DFT results

r2SCAN + transition-state theory predicts that interstitial H in amorphous InGaZnO4 of low density (5.53 g/cm³) (168-atom sample no. 6) (remark: a learned potential made the glass; the activation energy is too high, to judge by measurements) has a log10 of the defect diffusion coefficient in cm²/s at 100 °C, with the Fermi level at the CBM and trapping at charge -1 of -19.3, a log10 of the defect diffusion coefficient in cm²/s at 200 °C, with the Fermi level at the CBM and trapping at charge -1 of -15.8, a log10 of the defect diffusion coefficient in cm²/s at 300 °C, with the Fermi level at the CBM and trapping at charge -1 of -13.5 and a log10 of the defect diffusion coefficient in cm²/s at 400 °C, with the Fermi level at the CBM and trapping at charge -1 of -11.9.
RPBE on rescaled rev-vdW-DF2 geometries predicts that outward migration of fluorine at Rh(100) (F_sub → F_ads between lowest-energy sites, starting depth ≤ 2.15 Å, weakest-bound of 6 adatoms per cell (10.4 nm⁻²), the rest coadsorbed) (remark: not checked against measurements; metastable, as a structure with another adatom moved lies lower; the saddle leads to a state with another adatom moved; not the effective barrier, as the route passes a lower minimum that would trap the atom) has a transition-state energy relative to the initial state, excluding zero-point energy of -0.02 eV.
ωB97M-V/SMD//B3LYP-D4 predicts that the aqueous cleavage of the Si-Si bond of Si(OH)-Si at a corner of a ten-atom cage cut from silicon and capped with H, as on a (111) face (a cluster model of silicon) by HF with H3O⁺ (3 further explicit waters, etchant at 1 mol/L, its parts already together, associative path) (remark: this method missed its lab check; a lower path may exist) has an activation free energy at 25 °C (largest rise from the reactants or any earlier minimum) of 109.9 kJ mol⁻¹ and a log₁₀(k_TST/s⁻¹) per bond (25 °C, [preassociated etchant] = 1 M) of -6.5.
LC-ωPBE-D3(BJ)/SMD//B3LYP-D4 predicts that the Ge–H oxidation reaction between the germanium model cluster GeH(GeH3)2-H and Br2 in water (oxidation by a one-step mechanism, 1 mol dm⁻³ etchant, 3 explicit water molecules added) (remark: this method missed its lab check) has a product-complex free energy at 25 °C, referenced to the free reactants of -211.6 kJ mol⁻¹.
rev-vdW-DF2 predicts that an ordered monolayer of the carboxylic acid C12H22O2 (R-COOH → RCOO* + H*, R = undec-10-enyl, H* on a surface anion) on bare wurtzite ZnO(10-10) (4.47 molecules per nm², 3 per cell) has a n(gauche) for the tail bonds of 0 per cell, an average number of bonds between adsorbate and surface, Nb of 1.33 per molecule and an average adsorbate–substrate bond length d(O–Zn) of 1.96 Å.
DFT-HSE06 predicts that an O vacancy near the SiO2/Si0.75Ge0.25(110) interface, Si0.75Ge0.25 coherently strained to Si (at a depth of 2.6 Å in amorphous SiO2 from interface 2, 2-fold coordinated by Si) (remark: one site in one model; one charge is only metastable; its rebonding leaves an atom further out short of a bond; this method missed its lab check; includes rebonding) has a mass-weighted structural difference between the equilibrium geometries in charge states +2 and 0 of 16.4 amu^½ Å.
DFT-r2SCAN gives an O atom (bonded to 1 Ga and 3 Zn; 3.82 Å from the defect) at an O vacancy (charge +2; the missing O was bonded to 1 Ga and 3 Zn; nearest metals Zn at 2.3 Å, Zn at 2.4 Å, Zn at 2.7 Å, Ga at 3.0 Å and Ga at 3.5 Å) in amorphous Ga-Zn oxide (Ga:Zn = 1:2) (remark: not checked against measurements; a learned potential made the glass; without the cell's charged background, about 0.2 eV higher per unit of positive charge; with the core hole its sign may differ) an initial-state contribution to the O 1s binding energy shift from the average over O atoms in the defect-free film of 0.07 eV and an initial-state oxygen 1s core-electron binding energy minus that of the same atom without the defect of -0.37 eV.
PBEsol on HSE06 geometries predicts that the platinum-sulfur pair (PtSi–SSi) in Si-I (charge 0, spin 1, about C3v symmetry, nucleus: Si with 4 Si at 2.36 Å, 5.94 Å from the atom with the most spin, mean of 6 alike) (remark: the ground state is unsure; a mean over unlike nuclei or directions; not a gapped ground state in this method; sensitive to the k-mesh; rough, as it's sensitive to the k-mesh; the isotropic part lacks core polarization) has a ²⁹Si isotropic hyperfine coupling constant of -13.3 MHz and an anisotropic part b of the silicon-29 hyperfine interaction (where A∥ = a + 2b) of -1.23 MHz.
LAK on r2SCAN geometries gives an O atom (bonded to 3 In and 1 Ga; 3.58 Å from the defect) at an O vacancy holding one H (charge -1; as H on metal; the missing O was bonded to 3 In and 1 Ga; nearest metals In at 1.9 Å, In at 2.0 Å, Ga at 2.1 Å, In at 2.7 Å and Ga at 3.7 Å) in amorphous InGaO_x (In/Ga = 3/1) (remark: such values missed their lab check; a learned potential made the glass; it may ionize in a larger cell; metals trap two of the electrons, and in HSE06 such forms are almost never as stable as charge +1) an electric quadrupole coupling constant C_Q of the O-17 nucleus of 1.57 MHz.
DFT-PBEsol predicts that the vanadium–vacancy pair moving on the nickel sublattice in fcc Ni (path: the lowest for long-range travel) (remark: the same calculation in RPBE missed its lab check) has a minimum eigenvalue of ΔPij = Pij(saddle) − ⟨Pij(ground state)⟩, averaged over orientations, P being the elastic dipole tensor (positive for expansion) of -1.1 eV, a middle eigenvalue of ΔP = P_saddle − ⟨P_ground state⟩, with ⟨ ⟩ the average over orientations (positive for lattice expansion) of 0.0 eV and a max. principal value of the migration dipole tensor, transition state minus orientational average of the ground state (> 0 for expansion) of 8.4 eV.
r2SCAN+rVV10 gives a Si atom (bonded to O and 3 C) of intact adsorbed SiMe3(OMe) on clean anatase-TiO2(101) slab (at a coverage of 0.86/nm²) a silicon–oxygen bond length of 1.71 Å, a Si-C bond length (min) of 1.86 Å, a longest Si–C bond length of 1.87 Å and a height z (z = 0 at the top heavy atom of the adsorbate-free surface) of 2.6 Å.
RPBE//r2SCAN+rVV10 predicts that the ligand transfer F* + GaCl3 → Cl* + GaFCl2, which hands Cl to a top Hf atom (originally bonded to 5 F and 1 O) on amorphous HfO2 with 6.7 F per nm² (1.19 nm² cell) (remark: not checked against measurements; one patch of a glass that a learned potential made; the surface is metastable, as it has a lower form) has an energy of the most strongly bound state found relative to the separated reactants of -0.14 eV and a reaction energy from the most strongly bound state found to the separated products of 0.77 eV.